Calculated properties

crystal  space group  system  theory  remark  substitution energy E_sub [eV]
Ni3RuSi8  Fmmm  Ga_{Si}, site fraction 1/16  rMS-RPBEl  doubtful: it includes the strain energy of another functional's geometry  0.2
Pt3TaS4Se4  P3m1  I_{S} (site 4 of 4), site fraction 1/12  optB88-vdW  doubtful: it includes the strain energy of another functional's geometry  0.6
AlGa2Pt4Sr  R-3m  Na_{Sr}, site fraction 1/4  DFT-r2SCAN  -  1.9
chalcopyrite cadmium silicon phosphide  -  Ru_{Cd}, site fraction 1/8  vdW-DF3-opt2  -  1.3
Pd5Ca4Ba  P4/mmm  Au_{Pd} (13-fold site), site fraction 1/20  r2SCAN+rVV10  doubtful: it includes the strain energy of another functional's geometry  -0.6
YSc4InN6  P3m1  Cd substituting for Sc (site 3 of 4), 1 in 12  DFT-HSE06  -  6.9
W2GaCuO8  C2/c  N_{O} (next to 1 Cu and 2 W), site fraction 1/32  DFT-r2SCAN  -  3.3
Zn3MgO4  Cmmm  Sn_{Zn} (site 2 of 2), site fraction 1/12  DFT-PBEsol  -  2.3
Al4Cu3PdLa2  P-4m2  Sn_{Al} (site 1 of 3), site fraction 1/16  DFT-PBEsol  -  -0.3
fergusonite YNbO4  C2/c  Mn substituting for Nb, 1 in 4  r2SCAN+rVV10  -  5.3
AcKCl4  P4/mmm  Li_{K}, site fraction 1/4  DFT-r2SCAN  -  1.1
mercury oxide (HgO)  P3221  Fe_{Hg}, site fraction 1/12  r2SCAN+rVV10  doubtful  -1.5
beryllium diphosphide (BeP2)  C2/c  Ir_{P} (site 1 of 5), site fraction 1/16  DFT-PBEsol  -  1.7
Zn2Mo3O8  P63mc  W substituting for Mo, 1 in 6  OFR2  doubtful: it includes the strain energy of another functional's geometry  0.0
LiNbO3-type zinc metastannate  -  Sc_{Sn}, site fraction 1/8  DFT-r2SCAN  -  -2.9
RuTi2Sr3O9  P-3m1  Ba_{Sr} (site 2 of 2), site fraction 1/6  optB88-vdW  doubtful: it includes the strain energy of another functional's geometry  0.3
GaZn3Pt4Sr2  C222  Al_{Zn} (4-fold site), site fraction 1/9  DFT-PBEsol  -  -0.8
TeAsI  C2/m  Sb_{As}, site fraction 1/12  MACE-MPA-0+D3(BJ) (machine-learned potential)  -  -0.4
SnPdY  P31m  Pt_{Pd} (next to 6 Sn and 3 Y), site fraction 1/9  PET-OMat-S (machine-learned potential)  -  -0.3
CuAgScY  P4mm  Li_{Cu}, site fraction 1/8  PET-MAD-S 1.6 (machine-learned potential)  -  0.7
Sn4Ge5Si7  Cm  C_{Si} (site 1 of 7), site fraction 1/14  DFT-PBEsol  -  2.1
zinc gallate (ZnGa2O4)  Imma  Al_{Zn}, site fraction 1/4  AM05  doubtful: it includes the strain energy of another functional's geometry  -2.6
Zr3GeO8  I-42m  P_{Ge}, site fraction 1/4  r2SCAN+rVV10  -  0.7
Ga7P3Sb4  Cm  B_{Ga} (site 1 of 7), site fraction 1/21  DFT-r2SCAN  -  1.2